First-principles data

Ge(100)-(2×1):H (one H on each dimer atom) with 1.6 H per nm² replaced by Br, 1.28 nm² cell | r2SCAN+rVV10 (remark: from a provisional projection) | average back-bond ICOHP to Ge before surface modification (bonds that stay intact, surface Ge that receives 1 added Br) -5.08 eV | avg. ICOHP (Ge–Ge back bonds, intact), after modification, surface Ge bound to 1 added Br -5.02 eV